Simulation summary

Calculations on Fe at the Se position (site 1 of 2) in ε-InSe (substituted fraction x = 1/16) with r²SCAN yield a net spin magnetisation per cell of 4 μ_B and a highest spin moment of any atom of 3.400 μ_B.

With LDA, we obtain for Sb substituting for Se (site 2 of 3) in Hg6SSe5 [C2] (1 in 15) (remark: doubtful) a net spin magnetisation per cell of 0.333 μ_B and a highest spin moment of any atom of 0.162 μ_B.

Calculations on a neutral vacant H site in triclinic InHS [P-1] (24-atom host supercell) with vdW-DF-cx yield a net spin magnetisation per cell of 0.997 μ_B.

With BEEF-vdW, we obtain for N at the O position (site 1 of 3) in monoclinic Rb$_{2}$NaMnO$_{4}$ (rubidium sodium manganese oxide) [P2$_{1}$/m] (substituted fraction x = 1/16) a net spin magnetisation per cell of 6.999 μ_B and a highest spin moment of any atom of 1.578 μ_B.

With r²SCAN+D3(BJ)-ATM, we obtain for Br at the N position in cubic InN (indium nitride) [F-43m] (substituted fraction x = 1/16) (remark: doubtful: the moment doesn't fit the electron count, so bands are partly filled on this k-mesh) a net spin magnetisation per cell of 0.574 μ_B and a highest spin moment of any atom of 0.022 μ_B.

With r²SCAN, we obtain for In substituting for Mg in karrooite (MgTi2O5) [Cmcm] (1 in 6) a net spin magnetisation per cell of 1 μ_B and a highest spin moment of any atom of 0.077 μ_B.

Calculations on Ni substituting for Li (site 2 of 2) in Li2CoSnS4 [Pc] (1 in 8) with LDA yield a net spin magnetisation per cell of 13 μ_B and a highest spin moment of any atom of 2.231 μ_B.

With rSCAN, we obtain for a neutral vanadium antisite on the Cu site in sulvanite-type VCu$_{3}$Se$_{4}$ (32-atom host supercell) a net spin magnetisation per cell of 4 μ_B and a highest spin moment of any atom of 2.063 μ_B.